Calculated properties

In12C2PN3 (space group P1) was studied in GGA-PBEsol, where its volume equals 18.1 Å³/atom.
Within MACE-MPA-0 (machine-learned potential), tetragonal SnPb4S3Te2 (space group No. 107) is found to have a volume of 30.3 Å³/atom.
Ba2SnGe (space group Amm2) was studied in r²SCAN, where its volume equals 36.5 Å³/atom.
tetragonal CrW2V5 (space group No. 139) was studied in r²SCAN, where its volume equals 13.6 Å³/atom.
monoclinic Ni5CoFe6Mn3 (space group No. 8) was studied in r²SCAN (remark: doubtful), where its volume equals 11.8 Å³/atom.
Within rVV10, TaMoS4 (space group Pmma) is found to have a volume of 19.3 Å³/atom.
Within PET-OMAD-S (machine-learned potential), rhombohedral Al2W3Ta3 (space group No. 155) is found to have a volume of 16.1 Å³/atom.
trigonal In3Pd2 (space group No. 164) was studied in MACE-MPA-0 (machine-learned potential), where its volume equals 20.6 Å³/atom.